K3 O8 P2 Pu1 [P2$_{1}$/m]
functional: r2SCAN shifted to the HSE06 gap
photon energy at which the direct absorption coefficient reaches 1 μm⁻¹: 3.70 eV
calculated absorption onset energy minus bandgap: 0.06 eV
photon energy at which the direct absorption coefficient reaches 10 μm⁻¹: 6.59 eV
linear absorption coefficient (direct transitions, 589 nm): 0.00 per μm
ideal solar cell efficiency for a 0.5 μm thick absorber with direct absorption only: 0.4 %

α-MnAs [P63/mmc]
functional: DFT (r2SCAN)
local magnetic moment on Mn: 3.73 μB
local magnetic moment on As: -0.17 μB
expt.: ordered moment = 3.4 μB (NiAs type, for Mn), ordered moment = 0.23 μB (NiAs type, for As, magnitude only, polarized neutron diffraction)

F5 Fr2 Hg1 [P4/mmm]
functional: DFT (r2SCAN)
unsigned on-site spin magnetic moment (Hg, w/ SOC): 0.34 μB

As2 Cd1 Cs2 Mg1 [P$\bar{4}$m2]
functional: hybrid DFT (HSE06)
calculated direct gap E$_{g}$^dir: 1.35 eV
calculated SOC-corrected band gap: 1.19 eV

GaV4N2S [P-6m2]
functional: DFT (r2SCAN)
size of the N NMR quadrupolar coupling C$_{Q}$: 0.044 MHz
maximum nitrogen nuclear quadrupole resonance (NQR) frequency: 0.033 MHz
V$_{zz}$(S): 3.82 ×10²¹ V/m²
quadrupole asymmetry parameter for sulfur: 0.00
size of the S NMR quadrupolar coupling C$_{Q}$: 6.41 MHz
maximum sulfur nuclear quadrupole resonance (NQR) frequency: 3.21 MHz

MnCo4Sn6 [Cm]
functional: DFT (r2SCAN)
ρλ along the worst axis: 74.9 ×10⁻¹⁶ Ω m²

Au8 Ge1 In2 [Immm]
functional: DFT (r2SCAN)
remark: metallic, and in good metals electrons carry most of the heat
B/G ratio: 8.07
compressional wave velocity: 3.00 km s⁻¹
speed of sound (transverse waves): 0.98 km s⁻¹
average speed of sound: 1.11 km s⁻¹
Debye characteristic temperature: 124 K
κ$_{min}$: 0.39 W/mK

CoVO4 [C2/m]
functional: r2SCAN+U
elastic tensor component C$_{11}$: 365 GPa
elastic tensor component C$_{12}$: 103 GPa
elastic tensor component C$_{13}$: 105 GPa
elastic tensor component C$_{22}$: 443 GPa
elastic tensor component C$_{23}$: 86.1 GPa
elastic tensor component C$_{33}$: 293 GPa

K4H2S [I41/amd]
functional: r2SCAN+rVV10
size of the H NMR quadrupolar coupling C$_{Q}$: 0.0035 MHz
maximum hydrogen nuclear quadrupole resonance (NQR) frequency: 0.0031 MHz
V$_{zz}$(S): -0.21 ×10²¹ V/m²
quadrupole asymmetry parameter for sulfur: 0.00
size of the S NMR quadrupolar coupling C$_{Q}$: 0.345 MHz
maximum sulfur nuclear quadrupole resonance (NQR) frequency: 0.172 MHz

C$_{5}$H$_{12}$Br$_{3}$Cu$_{2}$N [P$\bar{1}$]
functional: r2SCAN+rVV10
m$_{h}$* at 4° from [1$\bar{1}$0]: 6.6 mₑ
m$_{h}$* at 11° from [110]: 23 mₑ

CaMg2Si2 [I4/mmm]
functional: DFT (r2SCAN)
per-atom electron population of the occupied Si(3p) states: 4.1
mean energy of the filled silicon 3p states measured from the Fermi level: -2.90 eV

Br1 Nb2 Se8 [I422]
functional: r2SCAN+rVV10
volume per atom: 26 Å^3/atom

Mg2 Rh2 Ru1 Sc5 [P4/mbm]
functional: DFT (r2SCAN)
position of the reflectivity dip: 430 nm
reflectivity at the bottom of the spectral dip: 48 %

(C$_{4}$H$_{6}$O$_{2}$N$_{2}$)(C$_{2}$H$_{2}$O$_{4}$)·2H$_{2}$O [P$\bar{1}$]
functional: r2SCAN+rVV10
B/G ratio: 2.60
compressional wave velocity: 4.35 km s⁻¹
speed of sound (transverse waves): 2.19 km s⁻¹
average speed of sound: 2.46 km s⁻¹
Debye characteristic temperature: 358 K
κ$_{min}$: 1.2 W/mK

Cu1 Hf1 Pd1 Rh1 [Pmmm]
functional: DFT (r2SCAN)
ΔE$_{f}$: -0.7 eV atom⁻¹

Cu2 Rb1 Se1 Te1 [I4mm]
functional: DFT (r2SCAN)
volume per atom: 25 Å^3/atom